Simulation summary

| Formula | Symmetry | Case | measured | Theory | Remark | Formation enthalpy [eV atom⁻¹] |
|---|---|---|---|---|---|---|
| rhombohedral InSbGeTe4 | No. 160 | ultrathin sheet, layer count 1 | - | SCAN | doubtful: it includes the strain energy of another functional's geometry | -0.1 |
| tetragonal Ti2VCN2 | No. 139 | - | - | HSE06 | doubtful: it includes the strain energy of another functional's geometry | -1.4 |
| Ge2TeS6 | C2/m | - | - | HSE06 | doubtful: it includes the strain energy of another functional's geometry | 0.0 |
| Pt4Ni5 | C2/m | - | - | PBEsol | - | -0.1 |
| monoclinic CsNaZnS2 | No. 15 | - | - | SOGGA | - | -1.0 |
| hexagonal ordered Mg0.25Cd0.75B2 | No. 191 | - | - | PBEsol | - | 0.4 |
| cubic Mn4Ru8SbAs3 | No. 221 | - | - | MACE-MPA-0 (machine-learned potential) | - | -0.1 |
| Cs2AgPbBr6 | I4/m | - | - | r2SCAN | - | -1.4 |
| orthorhombic Zn3CdSSe2Te | No. 46 | - | - | vdW-DF3-opt1 | doubtful: it includes the strain energy of another functional's geometry | -0.6 |
| orthorhombic CsRbBr2F2 | No. 63 | - | - | r2SCAN | - | -2.0 |
| monoclinic Fe4Te3SeS4 | No. 8 | - | - | PET-OMat-S (machine-learned potential) | - | -0.2 |
| orthorhombic MgNiO3 | No. 62 | - | - | PBEsol | - | -1.5 |
| monoclinic Si4PN3 | No. 12 | - | - | MS-B86bl | doubtful: it includes the strain energy of another functional's geometry | -0.3 |
| tetragonal Hf5ScRu4Ga2 | No. 139 | - | - | PBEsol | - | -0.6 |
| rhombohedral ordered K2.5Li0.5Sb | No. 166 | - | - | PBEsol | - | -0.4 |
| monoclinic Ba4ZnCdAs2Sb2 | No. 8 | - | - | BLYP+D3(BJ) | doubtful: it includes the strain energy of another functional's geometry | -1.0 |
| hexagonal Zr4GeC2S | No. 187 | - | - | r²SCAN+D3(BJ) | doubtful: it includes the strain energy of another functional's geometry | -1.3 |
| monoclinic La2Si2O7 | No. 12 | - | - | BEEF-vdW | - | -3.3 |
| Ta3Sn | Pm-3n | - | - | HSE06 | doubtful: it includes the strain energy of another functional's geometry | -0.1 |
| tetragonal Hf2Si | No. 140 | - | formation enthalpy -190 kJ/mol (298 K) | r²SCAN-L | doubtful: it includes the strain energy of another functional's geometry | -0.7 |
| monoclinic Ti3CuAl2 | No. 10 | - | - | HSE06 | doubtful: it includes the strain energy of another functional's geometry | -0.3 |
| monoclinic Sc2Zr2Fe2SiGe3 | No. 8 | - | - | MS0 | doubtful: it includes the strain energy of another functional's geometry | -0.7 |
| orthorhombic Zn2HgS3 | No. 36 | - | - | PBEsol | - | -0.6 |
| monoclinic Ti3CuGa3 | No. 12 | - | - | LDA | doubtful: it includes the strain energy of another functional's geometry | -0.4 |